Computed values

1. monolayer PbGeSe2 in the SnS structure, Ge and Se on top, Pb and Se at the bottom, diagonal-displacement phase, variable-cell relaxed: GGA-PBEsol (remark: not checked against measurements) energy relative to the polar form 12.84 meV per 4-atom cell
2. SnS-type monolayer Ge2STe with Ge and S in the upper half and Ge and Te in the lower half, paraelectric phase, on the ferroelectric lattice: r²SCAN+rVV10 (remark: not checked against measurements; the gap closes away from the polar form, so it's sensitive to the k-mesh) energy relative to the polar form 496.58 meV per 4-atom cell
3. monolayer SnSiSSe in the SnS structure (Si, Se above, Sn, S below), zigzag polar variant, lattice held at that of the polar form: GGA-PBEsol (remark: not checked against measurements) energy relative to the polar form 55.89 meV per 4-atom cell
4. monolayer PbGeSSe in the SnS structure (Ge, Se above, Pb, S below), zigzag polar variant, lattice held at that of the polar form: r²SCAN+rVV10 (remark: not checked against measurements) energy relative to the polar form 86.09 meV per 4-atom cell
5. monolayer SnGeSSe in the SnS structure (Ge, S above, Sn, Se below), undistorted form, lattice and atoms fully relaxed: r²SCAN (remark: not checked against measurements) energy relative to the polar form 289.21 meV per 4-atom cell
6. an SnS-type monolayer of PbSnSeTe (Sn and Te above, Pb and Se below), in a form with the polar displacement turned along the zigzag axis, on the polar form's lattice: r²SCAN+rVV10 (remark: not checked against measurements) energy relative to the polar form 1.50 meV per 4-atom cell
7. 2D GeTe (monolayer, SnS prototype), zigzag polar variant, lattice held at that of the polar form: r²SCAN (remark: not checked against measurements; the gap closes, so it's sensitive to the k-mesh) energy relative to the polar form 140.51 meV per 4-atom cell